{"formula": "HfTiBN", "sg": "#160", "case": "Pb incorporated on the Hf sublattice (PbHf), 1-in-7 replacement", "xc": "MACE-MPA-0 (machine-learned potential)", "energy of substitution [eV]": 5.50}
{"formula": "ordered Ta0.5Nb0.5C", "sg": "#166", "case": "W incorporated on the Nb sublattice (WNb), 1-in-7 replacement", "xc": "DFT-PBEsol", "energy of substitution [eV]": 1.63}
{"formula": "NbMoAs2", "sg": "#164", "case": "Sn incorporated on the As sublattice (SnAs) (site 2 of 2), 1-in-16 replacement", "xc": "DFT-PBEsol", "energy of substitution [eV]": 1.41}
{"formula": "AlSe", "sg": "#187", "case": "S incorporated on the Se sublattice (SSe) (site 2 of 2), 1-in-16 replacement", "xc": "r²SCAN+D3(BJ)", "energy of substitution [eV]": -0.43}
{"formula": "ordered Y3Sc0.5In0.5N4", "sg": "#12", "case": "Zr incorporated on the Y sublattice (ZrY) (site 2 of 3), 1-in-12 replacement", "xc": "DFT-PBE", "energy of substitution [eV]": -0.39}
{"formula": "t-HfO2", "case": "Y incorporated on the Hf sublattice (YHf), +0.75% biaxial strain in the (001) plane, 1/8 doping", "xc": "DFT-PBEsol", "remark": "doubtful: it includes the strain energy of another functional's geometry", "energy of substitution [eV]": 2.03}
{"formula": "ZnSiPAs", "sg": "#160", "case": "In incorporated on the Zn sublattice (InZn), 1-in-7 replacement", "xc": "rev-vdW-DF2", "energy of substitution [eV]": 0.50}
{"formula": "ScSi2TaO8", "sg": "#119", "case": "Sb incorporated on the Si sublattice (SbSi) (site 1 of 2), 1-in-6 replacement", "xc": "DFT-PBEsol", "remark": "doubtful", "energy of substitution [eV]": 7.84}
{"formula": "LiMgPdHg", "sg": "#216", "case": "Au incorporated on the Hg sublattice (AuHg), 1-in-8 replacement", "xc": "rev-vdW-DF2", "remark": "doubtful: it includes the strain energy of another functional's geometry", "energy of substitution [eV]": -0.18}
{"formula": "ordered Sn0.125Si0.375Ge0.5", "sg": "#8", "case": "B incorporated on the Si sublattice (BSi) (site 1 of 3), 1-in-12 replacement", "xc": "MACE-MPA-0 (machine-learned potential)", "energy of substitution [eV]": 0.96}
{"formula": "GeSi2N4", "sg": "#11", "case": "Ga incorporated on the Ge sublattice (GaGe), 1-in-4 replacement", "xc": "RPBE", "remark": "doubtful: it includes the strain energy of another functional's geometry", "energy of substitution [eV]": 1.08}
{"formula": "ordered In0.5Ga0.25Al0.25Sb", "sg": "#160", "case": "Si incorporated on the Ga sublattice (SiGa), 1-in-4 replacement", "xc": "DFT-PBEsol", "energy of substitution [eV]": 1.12}
{"formula": "bixbyite La2O3", "case": "Ti incorporated on the La sublattice (TiLa) (site 2 of 2), 1-in-16 replacement", "xc": "DFT (LDA)", "remark": "doubtful: it includes the strain energy of another functional's geometry", "energy of substitution [eV]": 2.65}
{"formula": "CsLiSO4", "sg": "#173", "case": "Rb incorporated on the Cs sublattice (RbCs), 1-in-4 replacement", "xc": "DFT-PBE", "energy of substitution [eV]": 0.02}
{"formula": "kesterite-type Cu2ZnGeTe4", "case": "Li incorporated on the Zn sublattice (LiZn), 1-in-5 replacement", "xc": "DFT-PBEsol", "remark": "doubtful", "energy of substitution [eV]": -0.54}
{"formula": "HfNbW2C3", "sg": "#160", "case": "Mo incorporated on the Nb sublattice (MoNb), 1-in-4 replacement", "xc": "DFT (LDA)", "remark": "doubtful: it includes the strain energy of another functional's geometry", "energy of substitution [eV]": 0.57}
{"formula": "InGaZnO4", "sg": "#160", "case": "Sn incorporated on the Ga sublattice (SnGa), 1-in-4 replacement", "xc": "PBE+D3", "remark": "doubtful: it includes the strain energy of another functional's geometry", "energy of substitution [eV]": 2.10}
{"formula": "ordered Sn0.25Ge0.375Si0.375", "sg": "#156", "case": "Ga incorporated on the Ge sublattice (GaGe) (site 3 of 3), 1-in-12 replacement", "xc": "r²SCAN+D3(BJ)", "remark": "doubtful: it includes the strain energy of another functional's geometry", "energy of substitution [eV]": 0.06}
{"formula": "Li3Pb", "sg": "#225", "case": "Bi incorporated on the Pb sublattice (BiPb), 1-in-8 replacement", "xc": "DFT-r2SCAN", "remark": "doubtful: it includes the strain energy of another functional's geometry", "energy of substitution [eV]": -0.79}
{"formula": "GaAl5P4Sb2", "sg": "P1", "case": "S substituting for Sb (next to 4 Al), 1 in 4", "xc": "DFT-r2SCAN", "remark": "doubtful", "energy of substitution [eV]": -0.92}
{"formula": "InGaAl4As6", "sg": "P2", "case": "Sb substituting for As (next to 4 Al), 1 in 12", "xc": "DFT-PBEsol", "energy of substitution [eV]": 0.80}
{"formula": "Gd2O3", "sg": "Ia-3", "case": "Cl substituting for O, 1 in 24", "xc": "SevenNet-0+D3(BJ) (machine-learned potential)", "energy of substitution [eV]": 2.80}
{"formula": "AlBSb2", "sg": "#160", "case": "Ge incorporated on the B sublattice (GeB), 1-in-7 replacement", "xc": "DFT-PBEsol", "energy of substitution [eV]": -0.93}
{"formula": "Zr3Ag3In2", "sg": "#25", "case": "Zn incorporated on the In sublattice (ZnIn) (site 2 of 2), 1-in-8 replacement", "xc": "MACE-MPA-0 (machine-learned potential)", "energy of substitution [eV]": 0.29}